Calculated properties

Hf2TaAu (P4/mmm), neutral Ta vacancy, 32-atom cell
functional: r²SCAN
mean outward relaxation of the nearest neighbours around the defect: -0.141 Å
maximum change in position of a host atom: 0.213 Å

SnGeTe₃ (#162), V_{Sn} (q = 0), 30-atom cell
functional: r²SCAN+rVV10
mean outward relaxation of the nearest neighbours around the defect: -0.107 Å
maximum change in position of a host atom: 0.302 Å

Ga₅Al₃As₂Sb₆ (#6), V_{Al} (q = 0) (next to 2 As and 2 Sb), 32-atom cell
functional: r²SCAN
remark: doubtful: the k-mesh, or the interpolation on it, may be too coarse
mean outward relaxation of the nearest neighbours around the defect: -0.153 Å
maximum change in position of a host atom: 0.215 Å

L10 CoNi (P4/mmm), neutral Co vacancy, 32-atom cell
functional: PBEsol
mean outward relaxation of the nearest neighbours around the defect: -0.017 Å
maximum change in position of a host atom: 0.035 Å

CaPt₂ZnSi (#129), V_{Pt} (q = 0) (5-fold site), 30-atom cell
functional: r²SCAN
mean outward relaxation of the nearest neighbours around the defect: -0.033 Å
maximum change in position of a host atom: 0.077 Å

vacancy-ordered double perovskite rubidium hexaiodotellurate(IV) (#128), V_{I} (q = 0) (3-fold site), 36-atom cell
functional: HSE06
mean outward relaxation of the nearest neighbours around the defect: -0.245 Å
maximum change in position of a host atom: 0.453 Å

Mg₅ZnO₆ (#164), V_{O} (q = 0) (site 1 of 3), 48-atom cell
functional: r²SCAN
mean outward relaxation of the nearest neighbours around the defect: 0.012 Å
maximum change in position of a host atom: 0.013 Å

Mg₈Bi (#139), V_{Bi} (q = 0), 72-atom cell
functional: r²SCAN
mean outward relaxation of the nearest neighbours around the defect: -0.075 Å
maximum change in position of a host atom: 0.086 Å

Nb₄AsP₃ (#7), V_{As} (q = 0), 32-atom cell
functional: r²SCAN
mean outward relaxation of the nearest neighbours around the defect: -0.016 Å
maximum change in position of a host atom: 0.061 Å

LaY₄Se₅ (#166), V_{Se} (q = 0) (site 3 of 3), 30-atom cell
functional: r²SCAN
mean outward relaxation of the nearest neighbours around the defect: -0.035 Å
maximum change in position of a host atom: 0.059 Å

Ga₂PSb (#1), V_{Ga} (q = 0) (site 5 of 6), 24-atom cell
functional: r²SCAN
mean outward relaxation of the nearest neighbours around the defect: -0.191 Å
maximum change in position of a host atom: 0.515 Å

LaCoZn (#157), V_{La} (q = 0), 27-atom cell
functional: PBEsol
mean outward relaxation of the nearest neighbours around the defect: -0.004 Å
maximum change in position of a host atom: 0.153 Å

L13 Pt₃Cu, V_{Pt} (q = 0) (next to 4 Cu and 8 Pt), 32-atom cell
functional: r²SCAN
mean outward relaxation of the nearest neighbours around the defect: -0.049 Å
maximum change in position of a host atom: 0.079 Å

HfRh₄Ga₃ (#123), Rh_{Ga} (q = 0) (site 1 of 3), 32-atom cell
functional: r²SCAN
mean outward relaxation of the nearest neighbours around the defect: 0.072 Å
maximum change in position of a host atom: 0.115 Å

K2PbCr2O8 (R-3m), neutral Cr vacancy, 26-atom cell
functional: r²SCAN
mean outward relaxation of the nearest neighbours around the defect: -0.557 Å
maximum change in position of a host atom: 1.459 Å

Rb₂KTlI₄ (#10), V_{I} (q = 0) (next to 2 K, 3 Rb and 1 Tl), 32-atom cell
functional: HSE06
mean outward relaxation of the nearest neighbours around the defect: -0.061 Å
maximum change in position of a host atom: 0.557 Å